Calculated properties

## N on O's site in amorphous InGaZnO4 of low density (5.24 g/cm³), at an O site originally bonded to Zn at 1.86 Å, Zn at 1.89 Å, In at 2.05 Å, Fermi level at the conduction band minimum, against ½N2 and ½O2
r2SCAN results
remark: a learned potential made the glass; not checked against measurements, and a related check on crystals missed; one site in one model
formation energy (charge +1): 5.54 eV
formation energy (charge -1): 3.68 eV

## CH3C(O)O on Mo(110)
r2SCAN+rVV10//rev-vdW-DF2 results
remark: the same calculation in rev-vdW-DF2 missed its lab check
formation energy (against CH4(g), H2O(g) and H2(g)): 0.25 eV

## interstitial O in amorphous In-Ga-O with an In/Ga atomic ratio of 2/1, at a site where it rests at charge 0 as a peroxide ion, with O bonded to Ga at 1.96 Å, Ga at 2.23 Å, and O bonded to Ga at 1.96 Å, In at 2.28 Å, Fermi level at the conduction band minimum, against ½O2
HISS results
remark: a learned potential made the glass; not checked against measurements, and a related check on crystals missed; one site in one model
formation energy (charge 0): 1.27 eV
formation energy (charge -2): -1.26 eV

## CCHC(C)CHCCHC adsorbed on Ru(10-11)
RPBE//rev-vdW-DF2 results
remark: the same calculation in rev-vdW-DF2 missed its lab check
formation energy (against CH4(g) and H2(g)): 9.72 eV

## cyclic surface species cyclo[CH(Si)CHCHCHCH] on the mixed cobalt/silicon-terminated CoSi(100) face
r2SCAN+rVV10//rev-vdW-DF2 results
remark: the same calculation in rev-vdW-DF2 missed its lab check; the slab's lower magnetic state isn't used
formation energy (against SiH4(g), CH4(g) and H2(g)): 5.10 eV

## Ta(NH)Cl4 adsorbed on (10-11)-oriented ε-TaN terminated by nitrogen atoms
rev-vdW-DF2 results
remark: this method missed its lab check; a bond is so stretched that an adsorbate may be little more than its pieces; some starts fell apart, so it may be short-lived
formation energy (against Ta(s), HCl(g), NH3(g) and H2(g)): -8.41 eV

## an O vacancy holding two H in amorphous In-Zn oxide (In:Zn = 1:2), mean over sites, Fermi level at the conduction band minimum, against ½O2 and ½H2
HISS results
remark: a learned potential made the glass; not checked against measurements
formation energy (charge +2): 2.78 eV
formation energy (charge 0): 3.60 eV

## Cl occupying the oxygen site in amorphous 3:2:1 In-Ga-Zn oxide, O site originally coordinated by Zn (2.01 Å) and two In (2.04, 2.10 Å), EF at the CBM, referenced to ½Cl2 and ½O2
HSE06 (relaxed in HSE06) results
remark: a learned potential made the glass; not checked against measurements; one site in one model
formation energy (charge +1): 1.02 eV